{"formula": "Ti₂PtAl₃ intermetallic", "sg": "Imma", "case": "neutral O interstitial, 24-atom cell, from the pure elements", "xc": "MACE-MPA-0 (machine-learned potential)", "defect formation energy [eV]": -3.04}
{"formula": "Ga₈TeSe₄S₃", "sg": "P3m1", "case": "neutral Ga-on-Se antisite (site 2 of 4), 48-atom cell, from the pure elements", "xc": "mBEEF", "remark": "doubtful: it includes the strain energy of another functional's geometry", "defect formation energy [eV]": 3.22}
{"formula": "CoPtNi₂ intermetallic", "sg": "P4mm", "case": "(110) surface plane, 3.7 Å film", "xc": "GGA-PBEsol", "density of states within about 0.2 eV of the Fermi level [states/eV per atom]": 1.577, "spin polarisation near the Fermi level [%]": -69.24, "largest spin moment on one atom [μB]": 1.977}
{"formula": "Fe₄Rh₅Cu intermetallic", "sg": "P4/mmm", "xc": "r²SCAN", "density of states within about 0.2 eV of the Fermi level [states/eV per atom]": 0.392, "spin polarisation near the Fermi level [%]": -51.17, "largest spin moment on one atom [μB]": 3.484}
{"formula": "indium tin oxide In₄Sn₃O₁₂", "sg": "P1", "xc": "MVS", "median energy of the optical transitions [eV]": 9.556}
{"formula": "MgTiCuIn intermetallic", "case": "slab model of the (110) surface, about 11 Å thick, with Al for the outermost In", "xc": "GGA-PBEsol", "net moment [μB/atom]": 0.15}
{"formula": "TiCoSn intermetallic", "sg": "Pnma", "case": "(010) surface plane, 8.1 Å film", "xc": "HISS", "computed band gap [eV]": 0.00}
{"formula": "V6Ge2P", "sg": "P31m", "case": "neutral Ge-on-V antisite (13-fold site), 27-atom cell", "xc": "r²SCAN", "mean outward shift of the defect site's first shell of neighbours [Å]": 0.003, "largest shift of a host atom [Å]": 0.239}
{"formula": "BeTl₂SiTe₄(100) surface", "sg": "I4̄2m", "case": "8.3 Å film", "xc": "r2SCAN+SOC", "remark": "doubtful: it includes the strain energy of another functional's geometry", "surface energy [J/m2]": 0.18}
{"formula": "Y₆Au₅Sn intermetallic", "sg": "Cmmm", "case": "neutral vacant Y site (next to 7 Au, 1 Sn and 6 Y), 36-atom cell", "xc": "rev-vdW-DF2", "density of states within about 0.4 eV of the Fermi level [states/eV per atom]": 0.632}
{"formula": "potassium sodium palladium sulfide KNaPdS₂", "sg": "Cmc2₁", "case": "neutral vacant Na site, 50-atom cell", "xc": "r²SCAN", "computed widest gap near the Fermi level [eV]": 1.314, "computed gap between filled and empty levels [eV]": 0.000}
{"formula": "europium rhodium aluminum silicide EuRhAl₄Si₂", "sg": "P4/mmm", "xc": "GGA-PBEsol", "density of states within about 0.4 eV of the Fermi level [states/eV per atom]": 0.539, "spin polarisation near the Fermi level [%]": 52.80, "largest spin moment on one atom [μB]": 6.736}
{"formula": "NaPSe3", "sg": "C2/m", "case": "(010) surface, 7.7 Å film", "xc": "HSE", "ionization energy [eV]": 5.06}
{"formula": "MnAuO3", "sg": "P21/m", "case": "(100) surface, 8.9 Å film", "xc": "GGA-PBEsol", "remark": "not the ground state; doubtful", "surface energy [J/m2]": 0.84}
{"formula": "SrCaCu4Al6", "sg": "P6/mmm", "xc": "HSE", "remark": "doubtful: it includes the strain energy of another functional's geometry", "energy of formation [eV/atom]": -0.32}
{"formula": "CsGaBiH", "sg": "P3m1", "case": "(11-20) surface, 11.3 Å film", "xc": "HSE", "remark": "doubtful: it includes the strain energy of another functional's geometry", "surface energy [J/m2]": 0.28}